First-principles data

GGA-PBEsol gives rutile TiO2 with 1 Zn for Ti and 1 interstitial Zn in 16 formula units (lowest arrangement found, stress-free, space group Cm, the ideal rutile cell's axes a ≤ b) (remark: the same calculation in r2SCAN+rVV10 missed its lab check; the rutile cell can't hold a distortion that may lower it; undoped rutile TiO2 comes out much too soft) a soft TO mode frequency for E ∥ a of 117 cm⁻¹, an ω_soft (E ∥ b) of 64 cm⁻¹, a soft TO mode frequency for E ∥ c of 76 cm⁻¹, an a-axis soft-mode contribution normalized to the a-axis ionic dielectric constant of 0.20, a ratio of the soft-mode dielectric strength to the ionic permittivity along b of 0.23 and a soft-mode share of the c-axis lattice permittivity of 0.22. GGA-PBEsol gives perovskite KTaO3 with 4 Na for K in 8 formula units (one quasi-random cell, stress-free, space group Pmmm, pseudocubic axes a ≤ b ≤ c) (remark: the same calculation in r2SCAN+rVV10 missed its lab check; functionals give different space groups; the soft mode is very sensitive to the pseudopotentials) a soft TO mode frequency for E ∥ a of 55 cm⁻¹, an ω_soft (E ∥ b) of 38 cm⁻¹, a soft TO mode frequency for E ∥ c of 45 cm⁻¹, an a-axis soft-mode contribution normalized to the a-axis ionic dielectric constant of 0.83, a ratio of the soft-mode dielectric strength to the ionic permittivity along b of 0.94 and a soft-mode share of the c-axis lattice permittivity of 0.94.